Calculated properties

He–I pair (neutral atoms, isolated), most stable electronic state found within the spin-unrestricted approach; scalar-relativistic r2SCAN; expectation value of the S² operator with the atoms 0.1 Å apart 0.75; expectation value of the S² operator with the atoms 0.125 Å apart 0.75; expectation value of the S² operator with the atoms 0.15 Å apart 0.75; expectation value of the S² operator with the atoms 0.2 Å apart 0.75; expectation value of the S² operator with the atoms 0.25 Å apart 0.75; expectation value of the S² operator with the atoms 0.3 Å apart 0.75
α-cristobalite SiO$_{2}$(101), θ(F) = 4.9 nm⁻², ligand transfer F* + GeCl4 → Cl* + GeFCl3, which hands Cl to a top Si atom (originally bonded to 3 O and 1 F), 1.63 nm² surface cell; transition-state theory on HSE06-D3(BJ)//r2SCAN+rVV10 (remark: r2SCAN+rVV10 missed its lab check on barriers); log10 of the pseudo-first-order rate constant in s⁻¹ per free site, from the gas at 1 Torr and 150 °C -20.6; log10 of the pseudo-first-order rate constant in s⁻¹ per free site, from the gas at 1 Torr and 250 °C -16.5; log10 of the pseudo-first-order rate constant in s⁻¹ per free site, from the gas at 1 Torr and 350 °C -13.7; base-10 logarithm of the forward rate constant in s⁻¹ at 150 °C, with the adsorbed state as the initial state -14.0; base-10 logarithm of the forward rate constant in s⁻¹ at 250 °C, with the adsorbed state as the initial state -9.1; base-10 logarithm of the forward rate constant in s⁻¹ at 350 °C, with the adsorbed state as the initial state -5.8